Simulation summary

G0W0 from r²SCAN, plus r²SCAN's shift by spin-orbit coupling predicts that Ruddlesden–Popper Sr3Ti2O7 (space group I4/mmm) (on the r2SCAN structure) has a computed least direct gap of 3.97 eV.
r²SCAN predicts that Ti2IrAu (space group P4/mmm) has a quadrupole coupling size (Ir) of 48.3 MHz, a highest NQR line (Ir) of 24.2 MHz, a field gradient Vzz (Au) of -2.55 ×10²¹ V/m², a field gradient's asymmetry (Au) of 0.00, a quadrupole coupling size (Au) of 33.7 MHz and a highest NQR line (Au) of 16.9 MHz.
r²SCAN + spin-orbit coupling gives MnNi2 (space group I4_1/amd) an orbital moments (spins along c, Mn) of 0.013 μB and an orbital moments (spins along a, Mn) of 0.013 μB.
r²SCAN gives NaTlIrF6 (space group P-31c) a field gradient Vzz (Ir) of 45.2 ×10²¹ V/m², a field gradient's asymmetry (Ir) of 0.00, a quadrupole coupling size (Ir) of 891 MHz, a highest NQR line (Ir) of 446 MHz and a field gradient's asymmetry (F) of 0.24.
HSE06 + spin-orbit coupling predicts that W3MoSe8 (space group P-6m2) has a undoped Seebeck coefficient with scattering by density of states (600 K) of 103 μV/K.
r²SCAN + spin-orbit coupling gives Ni6GaSe2 (space group I4mm) a magnetic anisotropy constant of 0.0073 MJ/m³ and a magnetic anisotropy energy of 0.0018 meV per magnetic atom.
r²SCAN + spin-orbit coupling predicts that Ni14IrZn (space group Amm2) has an orbital moments (spins along c, Ir) of 0.088 μB and an orbital moments (spins along a, Ir) of 0.092 μB.
r²SCAN+rVV10 gives RbAg2IrCl8 (space group P-1) a field gradient Vzz (Ag) of -1.16 ×10²¹ V/m² and a field gradient's asymmetry (Ag) of 0.70.
r²SCAN+rVV10 predicts that a trigonal calcium magnesium nitride (0001)/hexagonal indium nitride (0001)A stack has an interface dipole of -0.75 eV.
r²SCAN predicts that MnAg3Au4 (space group I4/mmm) has a quadrupole coupling size (Au) of 54.8 MHz and a highest NQR line (Au) of 30.3 MHz.
r²SCAN predicts that Sr6Ge2N (space group P2_1/c) has a magnetic moment of 0.0 μB/atom.
r²SCAN + spin-orbit coupling predicts that mobile holes (h⁺) in AlSnSe (space group R-3m) (remark: The undoped crystal's own electrons and holes change the coefficient by 10 μV/K or more up to 10²⁰ per cm³ at 300 K, up to 10²⁰ at 600 K and up to 10²¹ at 900 K, and the second set's often at heavier doping and lower temperature too. Those values, of which some even have their sign reversed, hang on the overlap, and on giving electrons and holes the same relaxation time. r2SCAN can close a real gap. HSE06 gives these bands no gap) has a Seebeck coefficient at 300 K (doping 1e+19 per cm³) of 3 μV/K, a Seebeck coefficient at 300 K (doping 1e+20 per cm³) of 5 μV/K and a Seebeck coefficient at 300 K (doping 1e+21 per cm³) of 5 μV/K.